DFT results

clean GaAs(110) surface, surface As atom (bonded to 3 Ga, and to W of the adsorbate; 0.2 Å below the adsorbate-free surface's top heavy atom) beside intact adsorbed WF6, θ = 0.74 nm⁻² | HSE06 ΔSCF on r2SCAN+rVV10 geometries (remark: its lab check passed, but had no case like this; its calibration, in a metal, may not carry over) | As 3d5/2 binding energy (referenced to the vacuum level of the adsorbate-free surface, calibrated to one measured line): 46.01 eV